At the PBEsol level, the (110) face of tetragonal W4Mo3 [I4/mmm, no. 139] (8.9 Å film) shows a calculated band gap of 0.00 eV.
At the r2SCAN+rVV10 level, the (111) surface of Pt3Hg [Pm-3m] (11.6 Å film) shows a calculated band gap of 0.00 eV.
According to PBEsol, the (010) face of orthorhombic Ni2GaAs [Pmc21, no. 26] (17.4 Å film) has a calculated band gap of 0.00 eV.
At the HSEsol level, a sheet of HfSnS4 [P2/m] (2 layers) shows a calculated band gap of 1.02 eV.
At the optB88-vdW level, a 2D sheet of Janus PtSSe [P3m1, no. 156] (3 layers) (remark: doubtful: so small a gap may close between the k-points) shows a calculated band gap of 0.03 eV.
At the PW91 level, SrTaO3 [R-3m] shows a calculated band gap of 0.00 eV.
According to PBE+rVV10L, the (001) face of orthorhombic dicobalt phosphide (9.8 Å film) has a calculated band gap of 0.00 eV.
At the PBE level, the (010) face of monoclinic InSn [C2/m, no. 12] (9.9 Å film) shows a calculated band gap of 0.00 eV. As measured, bulk InSn (phase not stated) has a band gap of 0 eV (a metal, no gap).
At the rev-vdW-DF2 level, the (10-10) face of indium mononitride (6.2 Å film) shows a calculated band gap of 0.58 eV. As measured, bulk InN (wurtzite, P63mc) has a band gap of 0.67 eV (300 K).
At the r2SCAN level, a (110) slab of stannous selenide (about 11 Å thick, with Te for the outermost Se) shows a calculated band gap of 0.00 eV.
According to PBEsol, the (100) face of orthorhombic Ru2PSb [Pmn21, no. 31] (7.9 Å film) has a calculated band gap of 0.00 eV.
According to PBE, orthorhombic Pb2NbTiO6 [Pmm2, no. 25] has a calculated band gap of 0.00 eV.
According to revPBE, the (001) face of monoclinic GeSnO4 [P21/c, no. 14] (7.7 Å film) has a calculated band gap of 1.13 eV.
According to PBE, the (110) face of tetragonal Sc3Y2N5 [I4/mmm, no. 139] (4.7 Å film) has a calculated band gap of 0.51 eV.
At the PBEsol level, the (001) face of tetragonal Zn2C [P42/mnm, no. 136] (4.9 Å film) shows a calculated band gap of 0.00 eV.
At the LDA level, the (110) surface of B2 MgSc [Pm-3m] (10.1 Å film) shows a calculated band gap of 0.00 eV.
At the HSE06@PBE level, HfZrS4 [C2/m] shows a calculated band gap of 1.89 eV.
According to PBE, the (0001) face of trigonal Mg3Au [P-3c1, no. 165] (4.3 Å film) has a calculated band gap of 0.00 eV.
According to PBE+D3(BJ), a 2D sheet of trigonal Ga2SeS [P3m1, no. 156] (3 layers) has a calculated band gap of 1.54 eV.
According to HSEsol, BNbO4 [I41/amd] has a calculated band gap of 4.20 eV.
According to PBEsol+D3, monoclinic Ga5AlPN5 [Cm, no. 8] has a calculated band gap of 0.00 eV.
According to HSE06@PBE, a 2D sheet of Bi3SbTe6 has a calculated band gap of 1.27 eV.
According to PBEsol, tetragonal Zn2STe [P-4m2, no. 115] has a calculated band gap of 0.89 eV. When ZnS0.5Te0.5 (alloy) is measured, the band gap is 2.36 eV.
At the GFN1-xTB (tight binding) level, B2PN [Cm] shows a calculated band gap of 3.61 eV.